Simulation summary

We ran r2SCAN on TlSbO3 (P-31c) and found that its Tl-s weight at the VB edge is 51 %.